First-principles data

PW91 predicts that Al2Cu(001) surface (No. 71) (thickness t = 12.4 Å) has a calculated E_gap of 0.00 eV. Experiment gives bulk Al2Cu (Al2Cu type, I4/mcm) a band gap of 0 eV (a metal, no gap).
PBE0@PBE gives LiBiO3 (No. 167) a calculated E_gap of 2.38 eV. In the lab, LiBiO3 (Pccn) shows an optical gap of 1.63 eV (diffuse reflectance).
HSE06@PBE predicts that CsRb5Au2Ge8 (No. 25) has a calculated E_gap of 1.30 eV.
PBEsol gives a slab model of the (110) surface of MgZnO2 (slab thickness ca. 8 Å, Miller indices {100} in the underlying cubic lattice, Ge substitution at the outermost Zn positions) a calculated E_gap of 1.96 eV.
PBE0@PBE gives the (110) surface of NaC (I41/acd) (9.5 Å film) a calculated E_gap of 5.31 eV.
PBEsol gives InAuNiSn(11-20) surface (No. 156) (thickness t = 4.1 Å) a calculated E_gap of 0.00 eV.
LDA gives wurtzite GaAs(10-10) surface (thickness t = 7.0 Å) a calculated E_gap of 1.12 eV. Measurements on GaAs (phase not stated) find a band gap of 1.42 eV (approximate, undoped).
HSE06 gives the (110) surface of thortveitite-type In2Ge2O7 (C2/m) (16.0 Å film) a calculated E_gap of 3.13 eV. As measured, bulk In2Ge2O7 (C2/m) has a band gap of 4.43 eV.